Simulation summary

When L11 CuPt [R-3m] is calculated with PBE, the Fermi velocity averaged over the Fermi surface is 7.351 10⁵ m/s.

We ran PET-OMat-S (machine-learned potential) on indium nitride (InN) and found that its ΔEf is 0.03 eV/atom. Measurements on it find a formation enthalpy of -4.8 kcal/mol (298 K).

When Tl5Bi3 [I4/mcm] (-0.75% uniaxial strain along [100]) is calculated with CHGNet 0.3.0 (machine-learned potential), the mean atomic volume is 33.8 Å³/atom.

We ran PBEsol on Ga5AlP6 [C222, orthorhombic] (under biaxial strain of +2.4% in the (001) plane) and found that its calculated VBM–CBM gap is 1.13 eV.

When RuCoPtNi [Pmm2, orthorhombic] is calculated with PET-OMat-S (machine-learned potential) (remark: without LO-TO splitting), the top zone-centre optical mode is 235 1/cm.

When Na12Au2CuAgO8 [Amm2] is calculated with PBE, the electron effective mass is 1.03 m_e.

When Cd2ZnS2Se [P3m1, trigonal] is calculated with r2SCAN, the ΔEf is -0.80 eV/atom.

We ran PET-OMat-S (machine-learned potential) on vanadium disilicide (VSi2) [I4/mmm, tetragonal] (using the MoSi2 cell parameters) (remark: without LO-TO splitting) and found that its top zone-centre optical mode is 363 1/cm.